DFT results

[PET-OMat-S (machine-learned potential)] RuCoAl2 intermetallic in #123, at 3 GPa: volume = 12.5 A^3/atom
[DFT-LDA] In3Al4P3As4 in R3m, +0.8% uniaxial strain along [0001] (remark: doubtful: it includes the strain energy of another functional's geometry): strain energy Es = 1.536 meV per atom
[r2SCAN meta-GGA] YHg in Fm-3m: density of electronic states g(E) within roughly 0.2 eV on either side of the Fermi level = 1.133 states/eV per atom, average Fermi velocity = 4.239 10⁵ m/s, ΔE relative to the CsCl-type structure = 237.3 meV per atom
[PET-OMat-S (machine-learned potential)] manganese platinum tin antimonide (Mn2Pt2SnSb) in #160: formation energy per atom = -0.38 eV atom⁻¹
[DFT (PBEsol)] hafnium zirconium nitride (Hf4Zr3N7) in #166, +1% uniaxial strain along [0001]: average transverse strain = -0.289 %
[DFT (PBEsol)] gold tin antimonide (AuSn2Sb2) in #21, -2.25% uniaxial strain along [100], other dimensions held: density of electronic states g(E) within roughly 0.2 eV on either side of the Fermi level = 0.480 states/eV per atom, strain energy Es = 4.184 meV per atom, uniaxial normal stress (compression negative) = -2.465 GPa
[DFT (PBEsol)] ScNbCS in #160, -1.6% uniaxial strain along [0001]: computed band gap Eg = 0.00 eV
[MACE-MPA-0 (machine-learned potential)] platinum iridium silicide (PtIrSi) in #6: bulk modulus = 228 GPa
[DFT (PBE)] BaAu4Sb2 in R-3m: volume = 25.4 A^3/atom
[rev-vdW-DF2] Ga3B3N4P2 in #156, at 4.5 GPa: density of electronic states g(E) within roughly 0.4 eV on either side of the Fermi level = 0.268 states/eV per atom
[DFT (PBE)] BaSnO2S in #123: electronic density of states at the Fermi level N(EF) = 0.142 states/eV per atom, Voigt–Reuss–Hill shear modulus = 56.65 GPa, Young's modulus E in the Hill approximation = 139.7 GPa, c11 = 183.7 GPa, c12 = 84.73 GPa, c13 = 28.83 GPa
[DFT (PBE)] barium hafnium zirconium selenide (Ba2HfZrSe6) in #164 (remark: doubtful: it includes the strain energy of another functional's geometry): formation energy per atom = -1.60 eV atom⁻¹
[DFT (PBE)] iron telluride (FeTe), nanosheet: a-axis lattice constant = 3.619 Å, mean NN distance = 2.570 Å, vertical height h between the lowest and highest atoms = 3.681 Å
[DFT (PBEsol)] SnSSe, nanosheet, +1% biaxial strain in its plane (remark: doubtful): ionization energy = 6.41 eV
[DFT (PBEsol)] D022 TaAl3 in I4/mmm: a-axis lattice constant = 3.830 Å, c = 8.504 Å, mass per unit volume = 6.971 g/cc, mean NN distance = 2.709 Å [observed: a = 5.433 Å (D0_22, enlarged cell, a is sqrt2 times conventional), density 7.02 g/cm³ (298 K)]
[DFT-LDA] scandium aluminum nitride (ScAl5N6) in #146 (remark: doubtful): hole effective mass (harmonic mean over directions) = 0.796 m_0